Calculated properties

surface reaction CHCHCHCHC_ads → CCHCHCHC_ads + H_ads on single-crystal Ru(0001) by rev-vdW-DF2 (remark: not checked against measurements) → reaction energy with each species adsorbed separately -0.42 eV
surface reaction BH2OH_ads → BHOH_ads + H_ads on single-crystal Mo(110) by optB88-vdW//rev-vdW-DF2 (remark: not checked against measurements) → reaction energy with each species adsorbed separately -0.03 eV